1. indium zirconium titanium fluoride In2ZrTiF10 (Cm, monoclinic): PBEsol average nearest-neighbor distance around Ti (CN = 6) 1.885 Å, average nearest-neighbor distance around Zr (CN = 6) 2.018 Å
2. Ti3SnO8 (Immm): HSE06 average nearest-neighbor distance around Ti (CN = 6) 1.962 Å
3. Ti2HfS3Se3 (Cm, monoclinic): HSE06+D3 average nearest-neighbor distance around Ti (CN = 6) 2.486 Å
4. cobalt titanium germanide Co2Ti3Ge4 (C2/m, monoclinic): r²SCAN average nearest-neighbor distance around Ti (CN = 6) 2.684 Å
5. cobalt zirconium titanium germanide Co2Zr2TiGe4 (Cm, monoclinic): r²SCAN average nearest-neighbor distance around Ti (CN = 6) 2.732 Å, average nearest-neighbor distance around Zr (CN = 6) 2.802 Å
6. Zr2TiHfSe2Te6 (P1, triclinic): r²SCAN+D3(BJ) average nearest-neighbor distance around Ti (CN = 6) 2.765 Å
7. TiHfMoNbO8 (P2, monoclinic): r²SCAN average nearest-neighbor distance around Ti (CN = 6) 1.979 Å, average nearest-neighbor distance around Hf (CN = 6) 2.070 Å
8. Hf2Ti2P5 (C2/m): r²SCAN average nearest-neighbor distance around Ti (CN = 6) 2.522 Å, average nearest-neighbor distance around Hf (CN = 6) 2.573 Å
9. PtTi2S4Se2 (Cm, monoclinic): HSE06+D3 average nearest-neighbor distance around Ti (CN = 6) 2.470 Å
10. thorium zirconium titanium oxide ThZrTiO6 (Cm, monoclinic): r²SCAN average nearest-neighbor distance around Ti (CN = 6) 1.990 Å, average nearest-neighbor distance around Zr (CN = 6) 2.091 Å
11. magnesium hafnium titanium oxide Mg2HfTi3O10 (Cm, monoclinic): r²SCAN average nearest-neighbor distance around Ti (CN = 6) 1.987 Å, average nearest-neighbor distance around Hf (CN = 6) 2.060 Å
12. titanium tin oxide TiSn7O16 (C2, monoclinic): HSE06 average nearest-neighbor distance around Ti (CN = 6) 1.984 Å, average nearest-neighbor distance around Sn (CN = 6) 2.064 Å